crystal, space group, method, aggregate compressional wave velocity VP [km/s], transverse elastic wave velocity in the polycrystal [km/s], elastic Debye temperature θD [K], experimental value
In3GaAl2As6, "Pm, No. 6", PET-OMat-S (machine-learned potential), 4.467, 2.515, 279.3, -
In5AlAs2P4, "Pmm2, No. 25", DFT (PBEsol), 4.779, 2.607, 294.6, -
In6AsP2Sb3, "P31m, No. 157", PET-OMAD-S (machine-learned potential), 3.757, 1.975, 210.9, -
In2AlGaS6, "R3, No. 146", DFT-LDA, 5.578, 2.743, 341.9, -
NiCuSi, "F-43m, No. 216", PET-OMat-S (machine-learned potential), 5.125, 1.441, 206.2, -
In2Al2SbPAs2, Pm, MACE-MPA-0 (machine-learned potential), 4.590, 2.400, 267.2, -
LiNiCdIn, "F-43m, No. 216", PET-OMat-S (machine-learned potential), 4.024, 2.208, 289.5, -
rocksalt CaSe, -, PET-MAD-S 1.6+D3(BJ) (machine-learned potential), 5.089, 3.047, 340.0, -
cubic perovskite CsSrF3, -, DFT (PBE), 3.972, 2.175, 255.6, -
zincblende CdS, -, r²SCAN+D3(BJ), 4.239, 1.869, 215.0, "CdS (P63mc): longitudinal speed of sound 4.47 km/s, transverse speed of sound 1.8 km/s (300 K), Debye temperature 219 K"
Sc4CN3, "Pm-3m, No. 221", DFT (PBE), 9.399, 5.687, 822.0, -
Mo, "Im-3m, No. 229", EAM (force field), 6.465, 3.483, 463.0, "longitudinal speed of sound 6250 m/s (bcc), transverse speed of sound 3350 m/s (bcc), Debye temperature 470 K (calorimetric, low-temperature limit)"
normal spinel Mg2SnO4, "Fd-3m, No. 227", DFT (PBEsol), 7.036, 3.703, 549.6, "longitudinal speed of sound 6.83 km/s (spinel, polycrystal), transverse speed of sound 3.91 km/s (spinel, polycrystal)"
CoCu, "P4/mmm, No. 123", DFT-LDA, 5.718, 2.729, 417.4, -
ZnHgIn4S8, "F-43m, No. 216", PBE+D3(BJ), 4.335, 1.903, 226.3, -
K2NaN9, "C2/m, No. 12", DFT (PBEsol), 3.910, 1.664, 213.5, -